Task: estimate the r2SCAN result for monoclinic Cd₂Cs₂SnTe₄ [C2/m, No. 12].
Answer: V/N 38.9 Å³ per atom

Task: estimate the PBEsol result for an orthorhombic CoMnO₄(110) slab [Imma, No. 74] (4.0 Å film).
Answer: surface energy per unit area 0.91 J m-2

Q: What does PBEsol give for trigonal La₂PdPt₃Sn₂ [P3m1, No. 156]?
A: The V/N is 21.4 Å³ per atom.

Task: estimate the HSE06 result for a substitutional hafnium impurity at the zinc site in ilmenite O₃SnZn (1 in 8) (remark: doubtful: two programs disagree under PBEsol).
Answer: substitution energy E_sub -3.44 eV

Task: estimate the HSE06 result for a monoclinic Br₂ClInSr(010) slab [P2₁/m, No. 11] (14.1 Å film).
Answer: average nearest-neighbor distance ⟨dNN⟩ 2.984 Å, height difference between the highest and lowest nuclei in the film 13.04 Å and min. internuclear distance 2.846 Å

Task: estimate the r2SCAN result for neutral carbon in an interstitial position in monoclinic B₂MoNi [P2₁/m, No. 11] (32-atom cell, from the pure elements).
Answer: formation enthalpy 3.44 eV

Task: estimate the r²SCAN+SOC result for monoclinic Si₆Ti₃V₂Zr [Pm, No. 6].
Answer: DOS within ~0.4 eV of EF 0.610 states/eV per atom

Task: estimate the PBEsol result for a substitutional lead impurity at the aluminum site (site 3 of 3) in orthorhombic Al₄CO₄ [Cmc2₁, No. 36] (3.12% Pb) (remark: doubtful: the cell isn't fully relaxed).
Answer: cell spin magnetic moment 1 μ_B and highest spin moment of any atom 0.271 μ_B

Q: What does RS-DDH give for a substitutional bismuth impurity at the tin site (site 1 of 2) in rhombohedral Br₆LiNaSn₂ [R3, No. 146] (1 in 6) (remark: doubtful: the run may have ended in a false, metastable or unconverged electronic or spin state)?
A: The calculated widest band gap in the vicinity of the Fermi level is 2.041 eV.

Q: What does PBEsol give for orthorhombic Au₈CdInSb₆ [Immm, No. 71]?
A: The V/N is 22.3 Å³ per atom.

Task: estimate the r²SCAN+D3(BJ) result for orthorhombic AlO₅Ti₂ [Cmcm, No. 63].
Answer: V/N 10.7 Å³ per atom

Q: What does HSE06 give for a C40 Si₂Ta(112̄0) slab (10.3 Å film) (remark: doubtful: it includes the strain energy of another functional's geometry)?
A: The surface energy per unit area is 2.50 J m-2.

Task: estimate the v2-sregTM result for a (100) film of Bi₃La (about 9 Å thick ({110} on the underlying tetragonal axes)).
Answer: WF 3.64 eV

Q: What does PBEsol give for a substitutional copper impurity at the silver site (12-fold site) in orthorhombic Ag₅Pt₅Sr₂ [Pmmm, No. 47] (1 in 10)?
A: The substitution energy E_sub is -0.04 eV.

Q: What does MACE-MPA-0+D3(BJ) (machine-learned potential) give for hexagonal AuCuGa₂O₄ [P6̄m2, No. 187]?
A: The softest optical mode frequency at q = 0 (negative if unstable) is 46.42 cm⁻¹.

Q: What does PET-OMAD-S+D3(BJ) (machine-learned potential) give for a trigonal S₂TeZn₃(112̄0) slab [P3m1, No. 156] (7.9 Å film)?
A: The surface energy per unit area is 0.56 J m-2.

Q: What does optPBE-vdW give for CsRb3Au4 [R-3m]?
A: The electron band mass is 0.28 m_0.

Task: estimate the r2SCAN result for tetragonal CoIn₅Sc [P4/mmm, No. 123].
Answer: DOS within ~0.4 eV of EF 0.388 states/eV per atom

Task: estimate the PBEsol+DMFT result for a neutral lanthanum vacancy defect in hexagonal LaNiP₂Sc [P6₃mc, No. 186] (30-atom cell).
Answer: maximum PM-phase persistent d-shell moment 0.143 μ_B and largest instantaneous d-shell magnetic moment 1.015 μ_B

Task: estimate the r²SCAN+SOC result for hexagonal GeIr₂Mg₄Si [P6̄m2, No. 187] (remark: doubtful: it includes the strain energy of another functional's geometry).
Answer: enthalpy of formation -0.57 eV atom⁻¹

Q: What does rMS-RPBEl give for a (100) film of Ru₂Si₂Zr (about 8 Å thick (on the ordered crystal's own axes))?
A: The WF is 4.60 eV.

Q: What does rMS-RPBEl give for a neutral Nb-on-Pt antisite (site 1 of 2) in Nb5Pt4Cu [P4/mmm] (40-atom cell)?
A: The DOS within ~0.4 eV of EF is 0.771 states/eV per atom.

Task: estimate the HSE06 result for a neutral hafnium vacancy defect in tetragonal BiHf₂InPt₂ [I4̄2d, No. 122] (24-atom cell).
Answer: calculated widest band gap in the vicinity of the Fermi level 0.786 eV and calculated E_LUMO − E_HOMO 0.000 eV

Task: estimate the HSE06 result for neutral antisite aluminum on the arsenic sublattice (next to 1 Al and 3 In) in monoclinic Al₂As₆GaIn₃ [Cm, No. 8] (36-atom cell).
Answer: calculated E_LUMO − E_HOMO 0.000 eV

Q: What does vdW-DF2 give for a (100) film of Ca2AgIn (about 10 Å thick ({110} on the underlying cubic axes), with Ba for the outermost Ca)?
A: The DOS within ~0.2 eV of EF is 0.728 states/eV per atom.

Q: What does vdW-DF-C09 give for hexagonal AlC₆Nb₁₂Si₅ [P6̄2m, No. 189] (remark: doubtful: the average over energy may be far from the value at the Fermi level itself, and can even change the other way)?
A: The DOS within ~0.4 eV of EF is 0.393 states/eV per atom.

Q: What does HSE06 give for neutral antisite aluminum on the gold sublattice in tetragonal AlAu₂Y₃ [P4/mmm, No. 123] (24-atom cell, from the pure elements) (remark: doubtful: it includes the strain energy of another functional's geometry)?
A: The formation enthalpy is 0.93 eV.

Q: What does LAK give for neutral antisite scandium on the indium sublattice (9-fold site) in hexagonal In₄Pd₂Sc₃ [P6̄, No. 174] (27-atom cell, from the pure elements) (remark: doubtful: it includes the strain energy of another functional's geometry)?
A: The formation enthalpy is 1.49 eV.

Q: What does r2SCAN give for a hexagonal IrTa₃Zr₂(101̄0) slab [P6₃/mmc, No. 194] (14.3 Å film)?
A: The average nearest-neighbor distance ⟨dNN⟩ is 2.809 Å, the height difference between the highest and lowest nuclei in the film is 12.71 Å and the min. internuclear distance is 2.610 Å.

Task: estimate the r²SCAN+SOC result for a (001) film of LuSn₂ (about 8 Å thick).
Answer: DOS within ~0.2 eV of EF 0.474 states/eV per atom

Q: What does PBEsol give for a substitutional tellurium impurity at the silicon site (site 2 of 3) in HP2-S₂Si [P2₁/c, No. 14] (1 in 12)?
A: The calculated widest band gap in the vicinity of the Fermi level is 1.463 eV and the calculated E_LUMO − E_HOMO is 1.463 eV.

Task: estimate the PBEsol result for a monoclinic Ge₂Si₂Y₃(001) slab [C2/m, No. 12] (13.4 Å film).
Answer: DOS within ~0.2 eV of EF 0.462 states/eV per atom